At the DFT-r2SCAN level, the (0001) surface of γ-manganese selenide (remark: may be polar) shows a surface energy of 0.7 J/m². According to r2SCAN+U, the (100) surface of Ni3O(OH)4 in Pnma has a surface energy of 0.3 J/m². At the DFT-r2SCAN level, the (110) surface of SnZrMg2 in P4/mmm shows a surface energy of 1.2 J/m². According to DFT-PBEsol, the (101) surface of Zr4CN in Imma has a surface energy of 2.1 J/m². At the DFT-r2SCAN level, the (311) surface of Ni16Nb6Si7 G phase (NSP calculation) shows a surface energy of 2.7 J/m². At the DFT-r2SCAN level, the (121) surface of MgFeCo in Imma shows a surface energy of 1.8 J/m². At the DFT-r2SCAN level, the (121) surface of GaCu2BSe4 in I-4 (remark: may be polar) shows a surface energy of 0.6 J/m². At the r2SCAN+rVV10 level, the (01-12) surface of corundum-type In2O3 in R-3c shows a surface energy of 1.5 J/m². At the DFT-r2SCAN level, the (100) surface of HfCd2O4 in C2/m shows a surface energy of 0.7 J/m². According to DFT-PBEsol, the (100) surface of Ta3ZrN4 in Pm-3m has a surface energy of 1.4 J/m². At the DFT-r2SCAN level, the (11-1) surface of Ag2HgGeSe3S in Cm (remark: perhaps lowered by a distortion) shows a surface energy of 0.3 J/m². According to DFT-r2SCAN, the (10-13) surface of TiHf2N in P63/mmc has a surface energy of 2.0 J/m². According to DFT-r2SCAN, the (111) surface of MnMo5 in P4/mmm has a surface energy of 3.0 J/m². At the DFT-r2SCAN level, the (107) surface of Cu4La3As4O2 in I4/mmm shows a surface energy of 0.7 J/m². According to DFT-r2SCAN, the (20-21) surface of AgCuGa2O4 in P-6m2 (remark: may be polar) has a surface energy of 1.1 J/m². At the DFT-PBEsol level, the (21-30) surface of Al3IrSc3Si2 in P-62m shows a surface energy of 1.7 J/m². According to r2SCAN+rVV10, the (0001) surface of Pt3Se4 in R-3m has a surface energy of 0.3 J/m². According to DFT-r2SCAN, the (121) surface of IrNiZr in Imma (NSP calculation) has a surface energy of 2.3 J/m². According to r2SCAN+U, the (10-1) surface of NiP2O6 (nickel metaphosphate) in C2/c has a surface energy of 0.9 J/m². At the r2SCAN+rVV10 level, the (211) surface of beta-Ti3Au in Pm-3n shows a surface energy of 2.4 J/m². At the DFT-r2SCAN level, the (10-11) surface of Ag3Au2Sn in R32 shows a surface energy of 0.7 J/m². According to r2SCAN+rVV10, the (100) surface of FeEr2Ge4 in Amm2 has a surface energy of 1.3 J/m². According to DFT-r2SCAN, the (10-1) surface of Sr3Li4Si2N6 in C2/m has a surface energy of 1.1 J/m². At the DFT-r2SCAN level, the (210) surface of B2 AlSc in Pm-3m shows a surface energy of 1.6 J/m². At the r2SCAN+rVV10 level, the (001) surface of AlPd5I2 in I4/mmm shows a surface energy of 0.2 J/m². According to DFT-r2SCAN, the (001) surface of Nb3Pd in Cmmm has a surface energy of 1.9 J/m². At the DFT-r2SCAN level, the (110) surface of Al7Cr in Fm-3m shows a surface energy of 1.2 J/m². At the DFT-r2SCAN level, the (0001) surface of Cu15Pr2Li2 in R-3m shows a surface energy of 1.3 J/m². At the DFT-r2SCAN level, the (001) surface of coesite (silica) (remark: may be polar) shows a surface energy of 2.2 J/m². Measurements on SiO2 (amorphous) find a mean surface energy of 0.27 J/m² (surface enthalpy). According to DFT-r2SCAN, the (100) surface of CdRuY4 in F-43m has a surface energy of 1.1 J/m². At the DFT-r2SCAN level, the (10-14) surface of Ag3NSeO3 in R3c (remark: may be polar) shows a surface energy of 0.6 J/m². At the DFT-r2SCAN level, the (211) surface of Pt7Ru in Fm-3m shows a surface energy of 2.0 J/m².